the (20-21)[1-210] symmetric tilt grain boundary in hcp Zr was studied in r2SCAN (remark: this method missed its lab check), where its grain boundary formation energy equals 0.397 J m⁻² and its excess volume per unit area equals -0.04 Å.

Within r²SCAN-D4//ωB97X-D3(BJ), gaseous OsH⁻ (triplet, anion of: osmium monohydride) (remark: the singlet is spin-contaminated, so the true gap is probably about twice this; a ground state's spin is unsure) is found to have an electronic energy of the singlet state with respect to the triplet state of 0.27 eV.

Within ωB97X-D3(BJ), the pre-abstraction complex for AlCl₃ + SiCl₃ → AlCl₂ + SiCl₄ (gas phase) (calculated as a doublet) is found to have a r_Al–Cl (bond cleaved in the reaction) of 2.10 Å, an Al-Cl Mayer bond order (bond broken by the reaction) of 1.14, a Si–Cl distance (bond formed in the reaction) of 3.35 Å and a MBO of the Si–Cl bond that forms in the reaction of 0.07.

Within LDA on r²SCAN+rVV10 geometries, a free-standing (001) film of 6 cation layers cut from polar orthorhombic (Pca21) Hf0.5Zr0.5O2 (polar axis c, Hf and Zr in alternate planes, 1×2 cell, with 2 × (OH⁻ added on the positive face and H⁺ added on the negative face) per 53 Å² cell) (remark: not checked against measurements; rough, as the bare film leaves this phase) is found to have a reaction energy ΔE per +/− charge pair deposited on the surfaces of the adsorbate-free slab, with H$_2$O as reactant (negative if downhill) of -2.157 eV.

Within scalar-relativistic MP2, a pair of neutral Hg and Tl atoms in vacuum (lowest electronic state found, head-on collision, by centre-of-mass energy) (remark: not checked against measurements; lacks spin-orbit coupling, which matters here) is found to have a minimum internuclear distance at a collision energy of 1 eV of 2.317 Å, a minimum internuclear distance at a collision energy of 3 eV of 2.124 Å, a minimum internuclear distance at a collision energy of 10 eV of 1.870 Å, a minimum internuclear distance at a collision energy of 30 eV of 1.619 Å and a minimum internuclear distance at a collision energy of 100 eV of 1.333 Å.

Within r²SCAN+rVV10, the band of the Si-H stretch of SiH bonded to two Cl and Si (one mode per cell) at the reacting site after the step SiH2Cl2(g) → SiHCl2* + H* (at two bonded surface atoms (bare Si and bare Si)) on otherwise H-covered Si(110) (1.3 nm² cell) (remark: the product may have lower forms) is found to have a mean bond distance of the stretching bonds of 1.474 Å and a k$_∥$ (Cartesian, interatomic, along the bond) of 17.6 eV/Å².

the reaction 1/2 [RuCl2(CO)3]2(g) + HCOOH(g) → Ru(s) + CO2(g) + 3 CO(g) + 2 HCl(g) was studied in CCSD(T) with measured sublimation enthalpies, where its reaction enthalpy at 298 K equals 1.96 eV.

A silicon-site vacancy adjacent to oxygen substituting for carbon ($\mathrm{V_{Si}}$–$\mathrm{O_{C}}$) in 4H-silicon carbide (on the hexagonal site of C and the quasi-cubic site of Si, net spin 1 μB at charge +1 and 2 μB at charge 0) was studied in HISS (remark: may be a broken-symmetry spin state; this method missed its lab check), where its E(0/+) - E$_{VBM}$ equals 1.52 eV and its E$_{CBM}$ - E(0/+) equals 2.16 eV.

SiH(NMe2)3 adsorbed on bare bixbyite Y2O3(111) (coverage 0.52 per nm², reacted: split into SiC6H18N3 (on O and Y) and H (on Y), 1 Si-H bond opened) was studied in HSE06-D3//r²SCAN+rVV10 (remark: not checked against measurements; other products may be lower), where its reactive adsorption energy relative to the gas-phase molecule (negative = exothermic) equals -2.78 eV.

Within harmonic transition-state theory on optB88-vdW//rev-vdW-DF2, O–P bond cleavage in adsorbed PO on Mo(321), leaving O* and P* (remark: the same calculation in rev-vdW-DF2 missed its lab check on barriers) is found to have a log10(k$_f$/s⁻¹) at 200 °C of 12.8, a log10(k$_f$/s⁻¹) at 300 °C of 12.8, a log10(k$_f$/s⁻¹) at 400 °C of 12.8 and a log10(k$_{rev}$/s⁻¹) at 300 °C, per site at unit coverages of 0.2.

the gas-phase ion-pair formation e⁻ + SiH3(OSiMe3) → SiH2(OSiMe3)⁺ + H⁻ + e⁻ was studied in ωB97M-V//ωB97X-D3(BJ) (remark: not checked against measurements), where its thermodynamic threshold (T = 0 K) equals 9.75 eV.

An O atom (bonded to 2 Ga and 1 Zn; 3.21 Å from the defect) at an O vacancy holding one H (charge +1; as H on metal; the missing O was bonded to 1 Ga and 2 Zn; nearest metals Ga at 1.5 Å, Zn at 2.0 Å, Zn at 2.6 Å, Ga at 2.9 Å and Ga at 2.9 Å) in amorphous InGaZnO$_4$ generated with a cooling rate of 3 K/ps was studied in HSE06 on r²SCAN geometries (remark: such values missed their lab check; a learned potential made the glass; includes a lasting rearrangement of the glass; the sign means little, as η is near 1), where its ¹⁷O NMR quadrupolar coupling parameter C_Q equals 4.96 MHz.